DFT results

Formula & Space group & Case & experimental value & Method & Remark & Result \\
\hline
Nb$_{3}$Hf$_{2}$ & Fmmm, no. 69 & - & - & GGA-PBE & - & mean atomic volume 19.7 Å³ per atom \\
wurtzite CdO & P63mc & (11-20) surface, 3.6 Å film & CdO (Fm-3m): mean surface energy 0.5 J/m² (rough surface enthalpy from heat of dissolution of powder, heat of solution calorimetry) & GGA-PBEsol & - & specific surface energy 0.75 J m⁻² \\
SnZrS$_{4}$ & P2/m, no. 10 & - & - & DFT-LDA & doubtful: it includes the strain energy of another functional's geometry & formation energy from the elements -1.03 eV per atom \\
NaSbSSe(11$\bar{2}$0) surface & R3m, no. 160 & 10.2 Å slab & - & r²SCAN & doubtful: it includes the strain energy of another functional's geometry & specific surface energy 0.34 J m⁻² \\
InAl2P2As & P3m1 & (11-20) surface, 4.0 Å film & - & GGA-PBEsol & - & mean nearest-neighbour distance 2.359 angstrom; extent of the slab's atomic coordinates along the surface normal 2.630 angstrom; separation of the closest pair of atoms 2.300 angstrom \\
GeSiO4 & P21/c & (001) surface, 4.7 Å film & - & PBEsol+D3 & - & electron affinity 3.84 eV \\
VHfSe$_{4}$ & P2/m, no. 10 & 2D sheet, 1-layer & - & PBE+D3(BJ) & - & formation energy from the elements -0.84 eV per atom \\
ordered Cd$_{0.5}$Zn$_{0.5}$O & Cm, no. 8 & neutral Cd-on-Zn antisite (site 2 of 3), 36-atom host supercell & - & mBJ & - & calculated widest band gap in the vicinity of the Fermi level 1.711 eV; calculated energy of the lowest unoccupied state relative to the highest occupied state 1.711 eV \\
HfNbO4 & P4/mmm, #123 & (101)-oriented surface, thickness t = 8.7 Å & - & GGA-PBE & - & specific surface energy 0.85 J m⁻² \\
Si$_{2}$CGe(11$\bar{2}$0) surface & R3m, no. 160 & 7.0 Å slab & - & GGA-PBEsol & - & work function φ 4.68 eV \\
Pt2InAs & Pmn21 & - & - & MACE-MPA-0 (machine-learned potential) & - & Voigt–Reuss–Hill shear modulus 33.07 GPa; Young's modulus E in the Hill approximation 91.64 GPa \\
FeRu3 & P63/mmc & (0001) surface, 4.2 Å film & - & GGA-PBEsol & doubtful & work function φ 5.12 eV \\
TaWS4 & P-6m2 & neutral W vacancy, 24-atom cell, from the pure elements & - & MACE-MPA-0 (machine-learned potential) & doubtful: it includes the strain energy of another functional's geometry & defect formation enthalpy ΔH$_{f}$ 4.12 eV \\
Cd$_{4}$CsP$_{3}$ & R$\bar{3}$m, no. 166 & - & - & PET-OMAD-S (machine-learned potential) & - & formation energy from the elements -0.19 eV per atom \\
ScSe & - & (001) film, about 8 Å thick & - & LDA+SOC & - & DOS within ~0.2 eV of E$_{F}$ 0.547 states/eV per atom \\
TiO$_{2}$ (titanium(IV) oxide) & P6$_{2}$22, no. 180 & (10$\bar{1}$1) surface plane, 3.9 Å slab & TiO2 (rutile, P42/mnm): electron affinity 4 eV (single crystal, derived from Au barrier height, assuming effective mass 9 m0, Au Schottky barrier) & LAK & - & electron affinity 4.75 eV \\
ordered In$_{0.8}$Al$_{0.2}$Sb(11$\bar{2}$0) surface & R3m, no. 160 & 4.6 Å slab & - & GGA-PBEsol & - & IP 4.89 eV \\
WNbSe$_{3}$Te & P3m1, no. 156 & neutral Se vacancy (site 2 of 3), 24-atom host supercell & - & rVV10 & doubtful & DOS within ~0.4 eV of E$_{F}$ 0.321 states/eV per atom \\
AlGaMgO$_{4}$ & Imma, no. 74 & neutral Mg vacancy, 28-atom host supercell & - & PBE+D3(BJ) & - & net μ$_{spin}$ per cell 2 μ_B; largest atomic spin magnetic moment 0.455 μ_B \\
δ-gallium monoselenide & P6$_{3}$mc, no. 186 & 2D sheet, thickness of 2 layers & - & rev-vdW-DF2 & - & hole effective mass (harmonic mean over directions) 2.040 m₀ \\
ordered Al$_{0.75}$In$_{0.25}$N & Pmmm, no. 47 & - & - & GGA-PBEsol & - & density 5.515 g/cm3; mean nearest-neighbour distance 2.051 angstrom; a 2.966 angstrom; lattice parameter b 4.255 angstrom; c 6.007 angstrom; mean interatomic distance between aluminum and its 6 nearest neighbouring atoms 2.091 angstrom \\
MoW$_{6}$(110) surface & C2/m, no. 12 & 4.3 Å slab & - & r²SCAN+SOC & - & work function φ 4.64 eV \\
zincblende germanium carbide & F$\bar{4}$3m, no. 216 & substitutional As on the C site, 1 in every 16 substituted & - & r²SCAN & doubtful & net μ$_{spin}$ per cell 0.331 μ_B; largest atomic spin magnetic moment 0.007 μ_B \\
MoTaN$_{2}$ & P$\bar{3}$m1, no. 164 & - & - & GGA-PBE & - & DOS within ~0.2 eV of E$_{F}$ 0.389 states/eV per atom; Fermi-surface average of v$_{F}$ 6.198 10⁵ m/s \\